First-principles data

Formula; Space group; Theory; Result
K2NaFeF6; Fm-3m; r2SCAN+U shifted to the HSE06 gap; "static index of refraction (electronic only) 1.45; ion-clamped dielectric constant 2.10; n at 589 nm 1.46; Abbe number 62; energy at which direct absorption first reaches 1 per micrometre 6.37 eV; calculated excess of the optical onset over the energy gap 1.07 eV"
Ta3Al2; P4132; r²SCAN; "imaginary dielectric function ε2 (interband only) at 3 eV 20; imaginary dielectric function ε2 (interband only) at 5 eV 9.2"
Rb2Hg2SnBr8; C2/m; r2SCAN+rVV10; "number of electrons in occupied 4p states per Rb atom 6.0; occupied Rb 4p band center relative to the valence band maximum -10.40 eV; number of electrons in occupied 5d states per Hg atom 9.9; occupied Hg 5d band center relative to the valence band maximum -6.93 eV; number of electrons in occupied 5s states per Sn atom 2.0; occupied Sn 5s band center relative to the valence band maximum -5.12 eV"
SrMgPtAg; R3m; r²SCAN; "plasma energy 4.62 eV; Fermi velocity vF (rms) 7.72 ×10⁵ m/s; product of resistivity and mean free path 18.9 ×10⁻¹⁶ Ω m²; minimum unscreened plasma frequency 3.55 eV; plasma frequency along the direction where it is highest 5.07 eV; ρ0λ along the best axis 16.8 ×10⁻¹⁶ Ω m²"
WO2(SeO3); Cc; r²SCAN; "Vzz at the W nucleus -21.1 ×10²¹ V/m²; EFG asymmetry (W) 0.25; Vzz at the Se nucleus -37.5 ×10²¹ V/m²; EFG asymmetry (Se) 0.34"
Y2Ni4InSi3; P-4m2; r²SCAN; "plasma energy 4.56 eV; Fermi velocity vF (rms) 4.90 ×10⁵ m/s; product of resistivity and mean free path 12.0 ×10⁻¹⁶ Ω m²; minimum unscreened plasma frequency 3.61 eV; plasma frequency along the direction where it is highest 4.97 eV; ρ0λ along the best axis 10.1 ×10⁻¹⁶ Ω m²"
GeSbS; Pnna; r2SCAN+rVV10; B0 21 GPa
NaCoNp2S4; Cmcm; r²SCAN; largest local spin moment inside an integration sphere 3.59 μB
Rb3Au7; Cmmm; r²SCAN; "44 component of the elastic stiffness tensor in Voigt notation 31.6 GPa; 55 component of the elastic stiffness tensor in Voigt notation 8.5 GPa; 66 component of the elastic stiffness tensor in Voigt notation 20.1 GPa"
Sr2Rh2Ir; Immm; r²SCAN; "plasma energy 4.14 eV; Fermi velocity vF (rms) 5.28 ×10⁵ m/s; product of resistivity and mean free path 17.1 ×10⁻¹⁶ Ω m²; minimum unscreened plasma frequency 1.07 eV; plasma frequency along the direction where it is highest 5.70 eV; ρ0λ along the best axis 9.26 ×10⁻¹⁶ Ω m²"
BaGaGeH; P3m1; r²SCAN; "K/μ 1.25; vl 4.31 km s⁻¹; sound velocity vT (shear mode) 2.69 km s⁻¹; average acoustic velocity 2.96 km s⁻¹; ΘD 318 K; minimal lattice thermal conductivity (k_min) 0.70 W/(m K)"
MnIn2Ti2S6; C2/m; r²SCAN; "abs(CQ) for In 72.5 MHz; highest-frequency In NQR line 12.0 MHz; Vzz at the Ti nucleus -1.36 ×10²¹ V/m²; EFG asymmetry (Ti) 0.82; abs(CQ) for Ti 8.09 MHz; highest-frequency Ti NQR line 1.61 MHz"